[DD-RSH-CAM] 4H-silicon carbide, substitutional O impurity at the C site, at the 2b Wyckoff position with 4 Si nearest neighbours, average distance 1.88 Å: distance between O and its nearest neighbor Si in the +2 charge state = 1.98 Å, magnitude of the O displacement from its lattice site for defect charge +2 = 0.01 Å, distance between O and its nearest neighbor Si in the +1 charge state = 1.83 Å, magnitude of the O displacement from its lattice site for defect charge +1 = 0.38 Å, distance between O and its nearest neighbor Si in the 0 charge state = 1.75 Å, magnitude of the O displacement from its lattice site for defect charge 0 = 0.70 Å
[HSE06] β-silicon nitride, substitutional O impurity at the N site, 2c site, 3-fold coordinated by silicon, average site–Si distance 1.73 Å: distance between O and its nearest neighbor Si in the -1 charge state = 1.63 Å, magnitude of the O displacement from its lattice site for defect charge -1 = 0.21 Å
[HSE06] silicon, O in an interstitial position: distance between O and its nearest neighbor Si in the 0 charge state = 1.63 Å